Computed values

indium antimonide in P4/nmm, tetragonal, same cell size and shape as InBi
functional: PBE+D3(BJ)
remark: doubtful
density of states at the Fermi level: 0.319 states/eV per atom
average Fermi velocity: 5.674 10⁵ m/s

GaIn$_2$N$_4$Y in I4/mmm, tetragonal, same cell size and shape as YSc$_2$GaN$_4$
functional: DFT-PBEsol
mean nearest-neighbour (NN) spacing: 2.148 Å
mean distance between the indium site and the 6 closest atoms: 2.274 Å

HfO$_6$Pb$_2$Zr in P4/mmm, tetragonal
functional: mBJ
remark: doubtful
conduction-band effective mass: 0.34 m0

As2S3, sheet
functional: PBE0@PBE
computed E$_{gap}$: 2.4 eV